Calculated properties

With HSE06, we obtain for a Gd dopant on a Ga site (GdGa) in alpha-Ga<sub>2</sub>O<sub>3</sub> (space group R-3c) (remark: this charge state isn't settled) a minimum Gd–O interatomic distance in charge state +2 of 2.09 Å and an off-center distance of the Gd dopant, charge state +2 of 0.56 Å.

Calculations on Gd on Ce's site in ceria (CeO2) (space group Fm-3m) with HSE06 yield a minimum Gd–O interatomic distance in charge state +3 of 2.22 Å, an off-center distance of the Gd dopant, charge state +3 of 0.41 Å, a minimum Gd–O interatomic distance in charge state +2 of 2.23 Å, an off-center distance of the Gd dopant, charge state +2 of 0.37 Å, a minimum Gd–O interatomic distance in charge state +1 of 2.27 Å and an off-center distance of the Gd dopant, charge state +1 of 0.28 Å.